Computed values

When BaSr3F8 in Pm-3m is calculated with DFT (PBE), the computed band gap is 6.50 eV.

We ran DFT (PBE) on OsCaBa2O6 in Fm-3m, cubic and found that its N(E) within ~0.2 eV of E_F is 0.472 states/eV per atom, its electron spin polarization in an energy window around E_F is 86.75 % and its largest single-site spin moment (m_max) is 0.841 μB.

We ran PET-OMAD-S (machine-learned potential) on LiNaAs2Se4 in Cm, monoclinic (uniaxial strain ε = -1% along [010]) and found that its volume per atom is 22.3 Å³ per atom.

When Ni5Te8 in P-3m1 (+1.6% biaxial strain in the (11-20) plane, other dimensions held) is calculated with DFT (PBE), the N(E) within ~0.4 eV of E_F is 0.618 states/eV per atom, the energy relative to the unstrained structure is 4.250 meV per atom and the average of the two in-plane principal stresses (tension taken as positive) is 1.920 GPa.